DFT results

formula	space group	method	formation energy per atom [eV atom⁻¹]
Mo₂Co₃Rh₃	P6̄m2, #187	DFT (r2SCAN)	-0.06